First-principles data

Q: What does r2SCAN give for the (121) surface of La3Cu4Ge4 (Immm)?
A: The adsorption energy of H by r2SCAN is -0.63 eV.